Relaxed structures from a DFT study of the reaction O-H* + O-La(OH)2* → (O)2La(OH)* + H2O (condensation; following O-H* + LaCp3 → O-La(C5H5)2* + CpH and then O-La(C5H5)2* + H2O → O-La(C5H5)(OH)* + CpH and then O-La(C5H5)(OH)* + H2O → O-La(OH)2* + CpH; the grafted La is bonded to one O and two OH of the surface) on hydroxylated hexagonal La2O3(0001), with 10.0 OH per nm²

They can include metastable forms and reference structures, such as a clean host or a free molecule. Learned potentials proposed many of the starting structures, and made any amorphous part.

A slab (H11La37O61), relaxed in r2SCAN+rVV10 with the first 45 atoms held:
109
Lattice="11.7859 0 0 -5.893 10.2069 0 0 0 27.5" pbc="T T F"
O 1.963 1.134 6
O 5.892 1.134 6
O 9.82 1.134 6
O -0.001 4.536 6
O 3.927 4.536 6
O 7.856 4.536 6
O -1.966 7.938 6
O 1.963 7.938 6
O 5.892 7.938 6
La -0.001 2.267 6.603
La 3.928 2.267 6.603
La 7.856 2.267 6.603
La -1.965 5.67 6.603
La 1.963 5.67 6.603
La 5.892 5.67 6.603
La -3.93 9.072 6.603
La -0.001 9.072 6.603
La 3.928 9.072 6.603
O 3.926 0 8.106
O 7.855 0 8.106
O 11.784 0 8.106
O 1.962 3.402 8.106
O 5.891 3.402 8.106
O 9.82 3.402 8.106
O -0.002 6.805 8.106
O 3.926 6.805 8.106
O 7.855 6.805 8.106
La 1.96 1.131 9.585
La 5.888 1.131 9.585
La 9.817 1.131 9.585
La -0.005 4.533 9.585
La 3.924 4.533 9.585
La 7.853 4.533 9.585
La -1.969 7.936 9.585
La 1.96 7.936 9.585
La 5.888 7.936 9.585
O -0.004 2.265 10.241
O 3.924 2.265 10.241
O 7.853 2.265 10.241
O -1.968 5.668 10.241
O 1.96 5.668 10.241
O 5.889 5.668 10.241
O -3.933 9.07 10.241
O -0.004 9.07 10.241
O 3.924 9.07 10.241
O 5.877 1.042 12.033
O 9.895 1.202 12.04
O 7.797 4.59 12.04
O 5.854 7.914 11.986
O 1.893 1.141 12.062
O 3.966 4.59 12.078
O -1.894 7.845 12.094
O -0.009 4.589 12.227
O 1.941 7.9 12.156
La 3.904 2.255 12.649
La 7.849 2.248 12.689
La 0.008 2.306 12.732
La 5.908 5.743 12.723
La -3.929 9.021 12.715
La -0.015 9.059 12.664
La 3.959 9.135 12.734
La -2.07 5.633 12.807
La 2.039 5.604 12.83
O 5.831 2.88 14.103
O 2.356 3.262 14.144
O -3.99 7.075 14.274
O -5.641 9.813 14.286
O 8.157 0.349 14.387
O 8.996 3.374 14.422
O 3.966 7.451 14.412
O -2.255 10.111 14.353
H 5.884 3.709 14.641
O 0.104 8.662 15.04
O 5.808 5.254 15.247
O -1.576 5.906 15.217
O -0.249 2.427 15.262
O 1.778 5.763 15.29
La 1.785 1.279 15.4
La 5.902 0.846 15.67
La 5.86 7.827 15.688
La 8.047 4.851 15.892
La -1.939 8.062 15.926
La 9.514 1.507 15.953
La 3.714 4.456 16.042
La 2.1 7.953 15.961
O 4.013 2.046 16.334
La 0.073 4.551 16.334
O 7.206 2.648 16.823
O 4.891 9.766 16.985
O 3.955 6.759 17.246
O -3.929 7.006 17.216
O 1.911 10.048 17.271
O 1.905 3.296 17.382
O -1.963 3.667 17.437
O 0.061 6.98 17.405
H 6.541 2.951 17.471
O 1.838 0.086 17.552
H -5.017 10.152 17.639
H 4.341 9.496 17.729
O -1.111 9.985 17.678
H 7.582 0.267 18.103
H -3.966 7.319 18.124
H -0.405 9.469 18.085
H 4.057 6.732 18.201
H 9.368 3.513 18.269
La 3.326 1.843 18.379
O 4.857 3.72 18.368
H 0.065 7.067 18.363
H 5.113 4.452 18.933
